Computed values

amorphous GaZnO_x (Ga/Zn = 1/2), Zn atom (bonded to 4 O; 3.88 Å from the defect) at an O vacancy (charge +2; the missing O was bonded to 1 Ga and 2 Zn; nearest metals Zn at 1.7 Å, Ga at 2.6 Å, Zn at 3.1 Å, Zn at 3.2 Å and Ga at 3.3 Å)
functional: LAK on r²SCAN geometries
remark: such values missed their lab check; a learned potential made the glass
nuclear quadrupole coupling constant C_Q of ⁶⁷Zn: 18.8 MHz

beta-silicon nitride, vanadium substituting for Si, charge -1, spin 1, about Cs symmetry, nucleus: N with 2 Si at 1.68 Å and 1 V at 1.88 Å, 1.88 Å from the atom with the most spin
functional: r²SCAN on HSE06 geometries
remark: in a test radical the isotropic part was over 25% off the all-electron value
a<sub>iso</sub>(¹⁴N): -3.67 MHz
dipolar hyperfine coupling T of ¹⁴N (A∥ = A<sub>iso</sub> + 2T): 0.28 MHz